Computed values

1. BaSnS3 (P21/c): hybrid DFT (HSE06) minimum direct CB1–CB2 splitting near the CBM (HSE06, up to 5 eV) 0.00 eV
2. orthorhombic Mg3Se2S (Cmc2_1): hybrid DFT (HSE06) minimum direct CB1–CB2 splitting near the CBM (HSE06, up to 5 eV) 1.21 eV
3. monoclinic In5P3S3 (Cm): hybrid DFT (HSE06) minimum direct CB1–CB2 splitting near the CBM (HSE06, up to 5 eV) 0.87 eV
4. SrGa2Si2O8 (Pnma), carriers: electrons: hybrid DFT (HSE06) minimum direct CB1–CB2 splitting near the CBM (HSE06, up to 5 eV) 1.76 eV
5. orthorhombic SrGeSe2 (Pnma), carriers: electrons: hybrid DFT (HSE06) minimum direct CB1–CB2 splitting near the CBM (HSE06, up to 5 eV) 0.06 eV
6. BaSi2-type barium digermanide: hybrid DFT (HSE06) minimum direct CB1–CB2 splitting near the CBM (HSE06, up to 5 eV) 0.00 eV
7. cubic ordered In0.25Al0.75Sb (P-43m): hybrid DFT (HSE06) minimum direct CB1–CB2 splitting near the CBM (HSE06, up to 5 eV) 0.22 eV
8. BaGeS3 (P21/c): hybrid DFT (HSE06) minimum direct CB1–CB2 splitting near the CBM (HSE06, up to 5 eV) 0.05 eV
9. monoclinic ordered BeSnSb0.5P1.5 (C2): hybrid DFT (HSE06) minimum direct CB1–CB2 splitting near the CBM (HSE06, up to 5 eV) 0.12 eV
10. orthorhombic silicon monotelluride (SiTe) (Cmc2_1): hybrid DFT (HSE06) minimum direct CB1–CB2 splitting near the CBM (HSE06, up to 5 eV) 0.63 eV
11. monoclinic ordered BePbAs0.5P1.5 (C2): hybrid DFT (HSE06) minimum direct CB1–CB2 splitting near the CBM (HSE06, up to 5 eV) 0.15 eV
12. orthorhombic ZnSnN2 (Pna21), carriers: electrons: hybrid DFT (HSE06) minimum direct CB1–CB2 splitting near the CBM (HSE06, up to 5 eV) 2.73 eV